DFT results

Al4MgY (F-43m, #216) / DFT (r2SCAN) / formation energy -0.27 eV/atom
Al4Ga4Se7S (P3m1, #156) / mBEEF (remark: doubtful: it includes the strain energy of another functional's geometry) / formation energy -0.73 eV/atom
As4Te3 (R-3m, #166) / rev-vdW-DF2 / formation energy 0.01 eV/atom
Sc2FeGaC (P4/mmm) / DFT-PBEsol / formation energy -0.56 eV/atom
GaAgMg2SeO3 (Cm, #8) / DFT (r2SCAN) / formation energy -1.79 eV/atom
Ti3Ir4 (I4/mmm) / PET-OMat-S (machine-learned potential) / formation energy -0.49 eV/atom
Cu2PtSc2 (I4/mmm, #139) / r2SCAN+rVV10 / formation energy -0.68 eV/atom
CuInTlCl2Br2 (Cmcm, #63) / DFT-PBEsol / formation energy -0.72 eV/atom
SrCaIrRh3 (R3m) / optB88-vdW (remark: doubtful: it includes the strain energy of another functional's geometry) / formation energy -0.43 eV/atom
delafossite CuYO2 (R-3m, #166) / DFT-PBEsol / formation energy -2.41 eV/atom
NbZrTi2O8 (P422) / DFT-PBEsol / formation energy -3.07 eV/atom
ordered Hf2Te0.5S0.5 (Amm2, #38) / DFT (r2SCAN) / formation energy -0.78 eV/atom
Cu2RhIrMo4 (P4/mmm, #123) / DFT-PBEsol / formation energy 0.06 eV/atom
Cu3NiCo4 (R-3m, #166) / SOGGA (remark: doubtful: it includes the strain energy of another functional's geometry) / formation energy 0.12 eV/atom
NiCoW2Si2 (R-3m, #166) / PET-OMat-S (machine-learned potential) / formation energy 0.15 eV/atom
ordered Sr0.2Ca0.8O (C2/m, #12) / MACE-MPA-0 (machine-learned potential) / formation energy -3.03 eV/atom
ZnPt3La2Sb4 (P-4m2, #115) / DFT-PBEsol / formation energy -0.80 eV/atom
CdCu2SiTe4 (Aem2, #39) / hybrid DFT (HSE06) / formation energy -0.21 eV/atom
Al2Cu4NiTi (Pmmm, #47) / DFT-PBEsol / formation energy -0.16 eV/atom
C18H14O2Se2 (P-1, #2) / rVV10 / formation energy -0.08 eV/atom
CdAgRbS2 (P2/c, #13) / DFT (LDA) (remark: doubtful: it includes the strain energy of another functional's geometry) / formation energy -0.70 eV/atom
Nb3B2 (P4/mbm, #127) / DFT-PBEsol / formation energy -0.70 eV/atom
HgNa2Cs2Sb2 (R-3m, #166) / DFT-PBEsol / formation energy -0.35 eV/atom
Al6IrNiPt2 (P3m1, #156) / optB88-vdW (remark: doubtful: it includes the strain energy of another functional's geometry) / formation energy -0.89 eV/atom
Ga3PAsSb (P3m1, #156), 25% unlike-species pairs, P3m1 ordering / r2SCAN-L (remark: doubtful: it includes the strain energy of another functional's geometry) / formation energy -0.31 eV/atom
CoTaP (Pnma, #62) / DFT (r2SCAN) / formation energy -0.80 eV/atom
SnCl3Br (Pmn21) / vdW-DF-C09 (remark: doubtful: it includes the strain energy of another functional's geometry) / formation energy -1.03 eV/atom
FePt2Ag (P4/mmm) / PET-OMat-S (machine-learned potential) / formation energy -0.15 eV/atom
C6H6IP (P21/m, #11) / r2SCAN+D3(BJ) / formation energy 0.00 eV/atom
GaCd2LiSe4 (I-42m, #121) / LAK (remark: doubtful: it includes the strain energy of another functional's geometry) / formation energy -0.94 eV/atom
Cu3NbTi4 (P4/mmm, #123) / DFT (r2SCAN) / formation energy -0.04 eV/atom
IrI3 (R-3) / rVV10 / formation energy -0.51 eV/atom